Crystal, System, Functional, Remark, Result
bare Mo(110) surface, "reaction Mo(cht)(CO)3 → Mo(cht)(CO)2* + CO* (Mo(cht)(CO)3 = tricarbonyl(cycloheptatriene)molybdenum) at a full inhibitor layer of trimethoxy(propyl)silane (bound by Si(nPr)(OMe)3 → SiC5H13O2* + CH2O* + ½ H2; 2.0 per nm²), less one molecule per cell,, 1.54 nm² periodic slab, gas held at 10 Pa", transition-state theory on rev-vdW-DF2//r²SCAN+rVV10, "not checked against measurements; a spectator ligand has slipped on or left its metal; an unconfirmed saddle; the inhibitors move aside, over an unknown barrier; with estimated vibrations", log10 of the reverse rate constant in s⁻¹ (250 °C) 12.6; log10 of the reaction probability per collision (250 °C) 0.0
pristine (100) surface of TiN, "reaction Ru(EtCp)2 → C14H17Ru* + H* (by C-H scission, on the surface's metal atoms; Ru(EtCp)2 = bis(ethylcyclopentadienyl)ruthenium) at a full inhibitor layer of bis(dimethylamino)dimethylsilane (bound by SiMe2(NMe2)2 → SiC4H12N* + C2H6N*; 1.1 per nm²), 1.78 nm² periodic slab, gas held at 10 Pa", transition-state theory on r²SCAN+rVV10, "not checked against measurements; from a constrained structure, not a true saddle; other bonds change too; with estimated vibrations", log10 of the reverse rate constant in s⁻¹ (250 °C) 9.7
clean C54-TiSi2(001), "reaction Si(nPr)(OMe)3 → C6H15O3Si* + H* (by C-H scission; Si(nPr)(OMe)3 = trimethoxy(propyl)silane), 1.57 nm² periodic slab, gas held at 10 Pa", transition-state theory on rev-vdW-DF2//r²SCAN+rVV10, "this method missed its lab check on sticking probabilities; a lower, reacted state exists; the slab has a lower form; with estimated vibrations", log10 of the reverse rate constant in s⁻¹ (250 °C) 10.4; log10 of the reaction probability per collision (250 °C) -0.2
amorphous HfO2 film surface with an areal OH density of 6.7/nm², "reaction O-H* + Hf(OtBu)4 → O-Hf(OtBu)3* + tBuOH (Hf(OtBu)4 = tetrakis(tert-butoxo)hafnium) at a full inhibitor layer of trimethoxy(propyl)silane (bound by Si(nPr)(OMe)3 + H* → SiC5H13O2* + CH4O; 2.5 per nm²), less one molecule per cell,, 1.19 nm² periodic slab, gas held at 10 Pa", transition-state theory on HSE06-D3(BJ)//r²SCAN+rVV10, "not checked against measurements; from a constrained structure, not a true saddle; one patch of a glass that a learned potential made; the top may be a constrained point on the way into the layer; with estimated vibrations", log10 of the reverse rate constant in s⁻¹ (250 °C) 8.5; log10 of the reaction probability per collision (250 °C) -13.5
bare W(110) surface, "reaction Hf(MeCp)2Me(OMe) → C14H19HfO* + H* (by C-H scission; Hf(MeCp)2Me(OMe) = methoxo(methyl)bis(methylcyclopentadienyl)hafnium) at a full inhibitor layer of 3-hexyne (bound by hexyne → C6H9* + ½ H2; 3.4 per nm²), 1.48 nm² periodic slab, gas held at 10 Pa", transition-state theory on optB88-vdW//r²SCAN+rVV10, "not checked against measurements; a product has no bond to the surface, and might desorb; with estimated vibrations", log10 of the reverse rate constant in s⁻¹ (250 °C) 4.7
bare Ru(0001) surface, "reaction MoO2Cl2 → MoO2Cl2* (between the inhibitors) at a full inhibitor layer of bis(dimethylamino)dimethylsilane (bound by SiMe2(NMe2)2 → SiC6H17N2* + ½ H2; 1.9 per nm²), 1.57 nm² periodic slab, gas held at 10 Pa", transition-state theory on r²SCAN+rVV10, "not checked against measurements; from a constrained structure, not a true saddle; the inhibitors move aside, over an unknown barrier; the top may be a constrained point on the way into the layer; with estimated vibrations", log10 of the reverse rate constant in s⁻¹ (400 °C) -2.3; log10 of the reaction probability per collision (400 °C) 0.0
amorphous SiO2 film surface with an areal OH density of 4.1/nm², "reaction O-H* + HfCp(NMe2)3 → O-Hf(C5H5)(NMe2)2* + HNMe2 (HfCp(NMe2)3 = (cyclopentadienyl)tris(dimethylamido)hafnium) at a full inhibitor layer of 1,3-dimethylimidazol-2-ylidene (bound by IMe + H* → C5H9N2*; 0.7 per nm²), 1.45 nm² periodic slab, gas held at 10 Pa", transition-state theory on HSE06-D3(BJ)//r²SCAN+rVV10, not checked against measurements; an unconfirmed saddle; one patch of a glass that a learned potential made; the slab has a lower form; with estimated vibrations, log10 of the reverse rate constant in s⁻¹ (250 °C) 5.8; log10 of the reaction probability per collision (250 °C) 0.0
bare Cu(111), "reaction [C4H9O3P]H* + Hf(OtBu)4 → [C4H9O3P]Hf(OtBu)3* + tBuOH (Hf(OtBu)4 = tetrakis(tert-butoxo)hafnium) at a full inhibitor layer of butylphosphonic acid (bound by BuPO3H2 → PC4H10O3* + ½ H2; 5.4 per nm²), less one molecule per cell,, 1.48 nm² cell, gas at 10 Pa", transition-state theory on rev-vdW-DF2//r²SCAN+rVV10, "not checked against measurements; a chelated product may be lower; a higher saddle may lie on the way; a product has no bond to the surface, and might desorb; an unconfirmed saddle; the reference layer relaxed to a lower form; with estimated vibrations", log10 of the reverse rate constant in s⁻¹ (250 °C) -1.3